| Crystal | Symmetry | System | Functional | Remark | Result |
|---|---|---|---|---|---|
| orthorhombic HfSeH2 | Pmn21 | - | GGA-PBEsol | - | DOS within ~0.2 eV of EF 0.009 states/eV per atom |
| tetragonal PdNi2Al intermetallic | P4/mmm | at 2.5 GPa | HSE | - | DOS within ~0.2 eV of EF 0.232 states/eV per atom; degree of spin polarisation around EF 4.85 %; maximum site-projected spin moment 0.765 Bohr magnetons |
| PdAu2Sn4 | R-3m | +3% uniaxial strain along [0001] | r2SCAN+SOC | - | DOS within ~0.2 eV of EF 0.398 states/eV per atom; energy relative to the unstrained structure 4.100 meV per atom; uniaxial stress σ (positive in tension) 1.908 GPa |
| tetragonal bismuth telluride BiTe3 | P4/mmm | - | N12-SX | doubtful | DOS within ~0.2 eV of EF 0.451 states/eV per atom |
| tetragonal BaAuSn3 intermetallic | I4mm | - | r²SCAN | - | DOS within ~0.2 eV of EF 0.243 states/eV per atom; directionally averaged bare plasma frequency 4.478 eV; intraband plasma frequency ωp (E ∥ ab) 5.265 eV; c-axis Drude plasma frequency 2.175 eV; directionally averaged resistivity–mean free path product 25.61 10⁻¹⁶ Ω m²; resistivity–mean free path product in the basal plane 19.07 10⁻¹⁶ Ω m² |
| tetragonal zirconium niobium arsenide ZrNbAs | I4/mmm | -1.6% biaxial strain in the (001) plane | HISS | - | DOS within ~0.2 eV of EF 0.467 states/eV per atom; average in-plane normal stress (+ tensile, − compressive) -5.244 GPa |
| hexagonal zirconium niobium aluminum carbide ZrNbAlC | P-6m2 | - | r²SCAN | - | DOS within ~0.2 eV of EF 0.371 states/eV per atom; ΔE relative to P63mc 5.14 meV per atom |
| orthorhombic Hf2CN | Pmma | on the lattice of Nb2CN | r2SCAN+SOC | - | DOS within ~0.2 eV of EF 0.248 states/eV per atom |
| orthorhombic NbV3Ni2 intermetallic | Fmm2 | on the lattice of Ta3NbNi2 | GGA-PBEsol | - | DOS within ~0.2 eV of EF 1.345 states/eV per atom |
| trigonal MnNi3Ga2 intermetallic | P-3m1 | -0.75% biaxial strain in the (0001) plane | MS-PBEl | - | DOS within ~0.2 eV of EF 0.588 states/eV per atom; degree of spin polarisation around EF -24.70 %; maximum site-projected spin moment 3.677 Bohr magnetons |
| monoclinic tantalum niobium tungsten carbide TaNbW2C2 | Pm | - | HISS | - | DOS within ~0.2 eV of EF 0.323 states/eV per atom |
| hexagonal LaPtSn intermetallic | P-6m2 | -3.6% biaxial strain in the (11-20) plane, other dimensions held | r²SCAN | - | DOS within ~0.2 eV of EF 0.416 states/eV per atom; mean Fermi velocity ⟨vF⟩ 4.888 10⁵ m/s; energy relative to the unstrained structure 41.23 meV per atom; average in-plane normal stress (+ tensile, − compressive) -8.080 GPa |